Crystal & Symmetry & System & Theory & WF [eV] \\
\hline
NbFeZn$_2$ & P4/mmm & (110)-oriented surface, 3.9 Å film & PBEsol & 4.23 \\
PdZnAl$_4$ & I422 & (100)-oriented surface, 9.3 Å film & LDA & 4.26 \\
Mo2CoS4 & C2/m & (100) surface, 5.5 Å film & PBEsol & 3.92 \\
WTiS$_2$Se$_2$ & Cm & atomically thin sheet, 1 layer & PBE+D3(BJ) & 5.73 \\